Computed values

With MACE-MPA-0 (machine-learned potential), we obtain for CoZrO3 [R-3] a polycrystalline shear modulus in the Voigt-Reuss-Hill approximation of 57.67 GPa, a modulus of elasticity (Hill average) of 154.2 GPa, a C11 of 261.5 GPa, a C12 of 145.4 GPa, a C13 of 102.1 GPa and a C33 of 214.1 GPa. Calculations on SrRu2O6 [P63/mcm] with DFT (r2SCAN) yield a polycrystalline shear modulus in the Voigt-Reuss-Hill approximation of 35.77 GPa, a modulus of elasticity (Hill average) of 96.33 GPa, a C11 of 213.2 GPa, a C12 of 143.1 GPa, a C13 of 59.73 GPa and a C33 of 104.2 GPa. With DFT (r2SCAN), we obtain for CaIn2As2 [P63/mmc] a polycrystalline shear modulus in the Voigt-Reuss-Hill approximation of 34.39 GPa, a modulus of elasticity (Hill average) of 84.85 GPa, a C11 of 103.5 GPa, a C12 of 28.30 GPa and a C13 of 28.68 GPa. Calculations on C16H22Br6F2N2Sn [P-1] with rVV10 yield a polycrystalline shear modulus in the Voigt-Reuss-Hill approximation of 3.48 GPa, a modulus of elasticity (Hill average) of 9.58 GPa and a ν_H of 0.375. With MACE-MPA-0 (machine-learned potential), we obtain for MgGaAlS3Se [Cc] a polycrystalline shear modulus in the Voigt-Reuss-Hill approximation of 19.25 GPa, a modulus of elasticity (Hill average) of 49.30 GPa, a maximum zone-centre phonon frequency ω_max of the modelled cell of 474.9 cm-1, an energy relative to the P1 ordering of 33.74 meV/atom, a ν_H of 0.280 and a longitudinal sound velocity v_l (polycrystalline) of 4.606 km/s. With PET-OMat-S (machine-learned potential), we obtain for W3Si2 [P4/mbm] (lattice parameters set to Nb3Si2 values) a polycrystalline shear modulus in the Voigt-Reuss-Hill approximation of 33.53 GPa, a modulus of elasticity (Hill average) of 93.44 GPa, a C11 of 189.7 GPa, a C12 of 117.2 GPa, a C13 of 133.1 GPa and a C33 of 166.8 GPa. Calculations on HgZn3Se2Te2 [Pmm2] with DFT (r2SCAN) yield a polycrystalline shear modulus in the Voigt-Reuss-Hill approximation of 22.46 GPa, a modulus of elasticity (Hill average) of 59.10 GPa, a ν_H of 0.316, a longitudinal sound velocity v_l (polycrystalline) of 3.663 km/s and a transverse acoustic velocity v_T in polycrystalline form of 1.900 km/s. Calculations on CaOsPtSi2 [I-4m2] with SevenNet-l3i5 (machine-learned potential) yield a polycrystalline shear modulus in the Voigt-Reuss-Hill approximation of 45.70 GPa, a modulus of elasticity (Hill average) of 123.1 GPa, a C11 of 203.3 GPa, a C12 of 94.28 GPa, a C13 of 105.3 GPa and a C33 of 186.0 GPa. With SevenNet-l3i5 (machine-learned potential), we obtain for NbCoSi [F-43m] a polycrystalline shear modulus in the Voigt-Reuss-Hill approximation of 33.88 GPa, a modulus of elasticity (Hill average) of 95.67 GPa, a C11 of 241.0 GPa, a C12 of 150.5 GPa, a C44 of 27.89 GPa and a ν_H of 0.412. Calculations on MnIrCoAl [P4222] with SevenNet-0 (machine-learned potential) yield a polycrystalline shear modulus in the Voigt-Reuss-Hill approximation of 55.93 GPa, a modulus of elasticity (Hill average) of 153.5 GPa, a maximum zone-centre phonon frequency ω_max of the modelled cell of 351.4 cm-1, an energy relative to the F-43m ordering of 71.03 meV/atom, a ν_H of 0.373 and a longitudinal sound velocity v_l (polycrystalline) of 5.088 km/s. Calculations on ZrNi2In5 [I4/mmm] with MACE-MPA-0 (machine-learned potential) yield a polycrystalline shear modulus in the Voigt-Reuss-Hill approximation of 36.00 GPa, a modulus of elasticity (Hill average) of 95.07 GPa, a C11 of 131.3 GPa, a C12 of 64.12 GPa, a C13 of 69.75 GPa and a C33 of 124.9 GPa. With PET-OMat-S (machine-learned potential), we obtain for Y5Cu4Al [P4/mmm] a polycrystalline shear modulus in the Voigt-Reuss-Hill approximation of 32.06 GPa, a modulus of elasticity (Hill average) of 82.98 GPa, a C11 of 101.5 GPa, a C12 of 48.55 GPa, a C13 of 52.83 GPa and a C33 of 93.08 GPa. With PET-OMat-S (machine-learned potential), we obtain for Ba3Ag2P4 [C2/m] a polycrystalline shear modulus in the Voigt-Reuss-Hill approximation of 30.79 GPa, a modulus of elasticity (Hill average) of 77.05 GPa, a ν_H of 0.251, a longitudinal sound velocity v_l (polycrystalline) of 4.154 km/s, a transverse acoustic velocity v_T in polycrystalline form of 2.395 km/s and a Debye temperature derived from elastic moduli of 267.8 K. With SevenNet-l3i5 (machine-learned potential), we obtain for Hf4Ni3Au [Pm] a polycrystalline shear modulus in the Voigt-Reuss-Hill approximation of 24.44 GPa, a modulus of elasticity (Hill average) of 69.25 GPa, a ν_H of 0.417, a longitudinal sound velocity v_l (polycrystalline) of 3.625 km/s, a transverse acoustic velocity v_T in polycrystalline form of 1.370 km/s and a Debye temperature derived from elastic moduli of 178.8 K. With DFT (r2SCAN), we obtain for Ba4P2S [Fd-3m] a polycrystalline shear modulus in the Voigt-Reuss-Hill approximation of 6.32 GPa, a modulus of elasticity (Hill average) of 17.70 GPa, a C11 of 33.47 GPa, a C12 of 27.51 GPa and a C44 of 10.39 GPa. With PET-OMat-S (machine-learned potential), we obtain for SrMgZnSi2 [P42/mmc] a polycrystalline shear modulus in the Voigt-Reuss-Hill approximation of 35.69 GPa, a modulus of elasticity (Hill average) of 87.16 GPa, a C11 of 97.74 GPa, a C12 of 21.85 GPa, a C13 of 29.90 GPa and a C33 of 112.0 GPa. With PET-OMat-S (machine-learned potential), we obtain for CuAuInSn2 [P3m1] a polycrystalline shear modulus in the Voigt-Reuss-Hill approximation of 6.26 GPa, a modulus of elasticity (Hill average) of 17.97 GPa, a C11 of 52.07 GPa, a C12 of 41.10 GPa, a C13 of 42.51 GPa and a C33 of 52.31 GPa. Calculations on Al8N7As [Fmm2] with PET-OMAD-S+D3(BJ) (machine-learned potential) yield a polycrystalline shear modulus in the Voigt-Reuss-Hill approximation of 89.76 GPa, a modulus of elasticity (Hill average) of 229.8 GPa, a ν_H of 0.280, an empirical Vickers hardness estimate of 13.55 GPa, a longitudinal sound velocity v_l (polycrystalline) of 9.117 km/s and a transverse acoustic velocity v_T in polycrystalline form of 5.040 km/s. Calculations on IrRe3 [Pm-3m] with DFT (r2SCAN) yield a polycrystalline shear modulus in the Voigt-Reuss-Hill approximation of 216.8 GPa, a modulus of elasticity (Hill average) of 551.0 GPa, a C11 of 586.0 GPa, a C12 of 306.8 GPa, a C44 of 291.3 GPa and a ν_H of 0.270. With DFT (r2SCAN), we obtain for Ga6N4PAs [P3m1] a polycrystalline shear modulus in the Voigt-Reuss-Hill approximation of 76.64 GPa, a modulus of elasticity (Hill average) of 192.2 GPa, a C11 of 234.8 GPa, a C12 of 74.46 GPa, a C13 of 70.13 GPa and a C33 of 276.4 GPa. Calculations on CaCoGe [Pnma] (6 GPa) with PET-OMAD-S (machine-learned potential) yield a polycrystalline shear modulus in the Voigt-Reuss-Hill approximation of 58.12 GPa, a modulus of elasticity (Hill average) of 149.4 GPa, an enthalpy difference with respect to the P4/nmm structure of 33.52 meV/atom, a ν_H of 0.285, a longitudinal sound velocity v_l (polycrystalline) of 5.683 km/s and a transverse acoustic velocity v_T in polycrystalline form of 3.115 km/s. Calculations on VO2 [Fm-3m] (lattice parameters set to WO2 values) with PET-OMat-S (machine-learned potential) yield a polycrystalline shear modulus in the Voigt-Reuss-Hill approximation of 57.04 GPa, a modulus of elasticity (Hill average) of 146.7 GPa, a C11 of 350.2 GPa, a C12 of -3.55 GPa, a C44 of 20.16 GPa and a ν_H of 0.286. With PET-OMAD-S (machine-learned potential), we obtain for TaGe [Fm-3m] a polycrystalline shear modulus in the Voigt-Reuss-Hill approximation of 49.23 GPa, a modulus of elasticity (Hill average) of 132.7 GPa, a C11 of 336.8 GPa, a C12 of 49.77 GPa, a C44 of 19.28 GPa and a ν_H of 0.348. Calculations on Ni7Cu2 [P-62m] with MACE-MPA-0 (machine-learned potential) yield a polycrystalline shear modulus in the Voigt-Reuss-Hill approximation of 64.36 GPa, a modulus of elasticity (Hill average) of 172.1 GPa, a C11 of 292.7 GPa, a C12 of 140.3 GPa, a C13 of 95.23 GPa and a C33 of 333.6 GPa.